Mn₂V₂O₇ (C2/m, monoclinic), (0 1 0) facet, 12.8 Å slab by PET-OMat-S (machine-learned potential) => γ_surf 0.61 J/m2
Li₂CdSnGe₂ (R3m, rhombohedral), (112̄0) facet, 6.7 Å slab by PET-OMAD-S (machine-learned potential) => γ_surf 0.57 J/m2
Ta₂CSe (Imm2, orthorhombic), (0 1 0) facet, 9.7 Å slab by PET-OMat-S (machine-learned potential) => γ_surf 1.71 J/m2
NiBi₂ (C2/m, monoclinic), (0 0 1) facet, 5.5 Å slab by LDA (remark: doubtful: it includes the strain energy of another functional's geometry) => γ_surf 0.53 J/m2
beta-Si3N4 (P63/m), (0001) surface, 4.4 Å film by r2SCAN (remark: doubtful: it includes the strain energy of another functional's geometry) => γ_surf 3.19 J/m2; vs experimental value: Si3N4 (phase not stated): mean surface energy = 1.8 J/m² (clean powder)
wurtzite GaP, (112̄0) facet, 7.7 Å slab by PBEsol => γ_surf 0.78 J/m2; vs experimental value: GaP (F-43m): surface energy = 2 J/m² (single crystal, (111) face, indentation bend fracture)
cinnabar-type CdTe, (101̄0) facet, 9.3 Å slab by PBE => γ_surf 0.27 J/m2
chalcopyrite ZnGeP₂ (I4̄2d, tetragonal), (1 1 0) facet, 7.8 Å slab by PET-OMat-S+D3(BJ) (machine-learned potential) => γ_surf 1.03 J/m2
WTiO₄ (Cmmm, orthorhombic), (0 1 0) facet, 13.7 Å slab by PBEsol => γ_surf 0.85 J/m2
ordered Sn₀.₅Ge₀.₅O₂ (Pmn2₁, orthorhombic), (0 1 0) facet, 9.3 Å slab by PBE => γ_surf 0.93 J/m2
ordered Ti₀.₅Zr₀.₅N (P4/mmm, tetragonal), (1 1 0) facet, 6.6 Å slab by r2SCAN => γ_surf 1.46 J/m2
Cu₂CdTiS₄ (I4̄2m, tetragonal), (1 0 0) facet, 10.9 Å slab by r2SCAN (remark: doubtful: it includes the strain energy of another functional's geometry) => γ_surf 0.83 J/m2